Computed values

Compound	Symmetry	Theory	Energy relative to the hcp structure [meV/atom]
body-centered cubic aluminium	-	MEAM (force field)	88.81
cubic zirconium	Fm-3m	MEAM (force field)	54.64